Simulation summary

Compound; Case; Theory; Remark; Result
thermal ALD of Ni on Ni(111) from Ni(Me-amd)2, then AlH3(N(CH3)3); doses: 10 Pa for 2 s then 100 Pa for 10 s, with 5 s purges, Me-amd: N,N'-dimethylacetamidinate; a mean-field microkinetic model on rev-vdW-DF2 (worse than guessing on published processes); "this model missed its lab check; the model has no sink for the precursor's carbon, so any that stays limits growth; the cycles deposit an excess of the co-reactant's metal, with solid AlN favoured; the co-reactant alone keeps depositing its own metal"; "net growth per cycle of nickel at a deposition temperature of 200 °C 0.00 atoms/nm²; net growth per cycle of nickel at a deposition temperature of 300 °C 0.00 atoms/nm²"
thermal ALD of NiSi on Ni/Si-terminated NiSi(010) (axes b < a < c) from NiCl2, then SiH2I2; doses: 10 Pa for 2 s then 100 Pa for 10 s, with 5 s purges; a mean-field microkinetic model on RPBE//rev-vdW-DF2 (worse than guessing on published processes); "this model missed its lab check; growth may be false or begin too cold, as the functionals may put it too far downhill; growth from the precursor alone may be false; some by-products' volatility is assumed; saturation is unsure, as dense layers rebuild the surface; self-limited growth; the amount may depend on the film's assumed reach"; "net growth per cycle of nickel at a deposition temperature of 400 °C 15 atoms/nm²; net growth per cycle of silicon at a deposition temperature of 400 °C 15 atoms/nm²"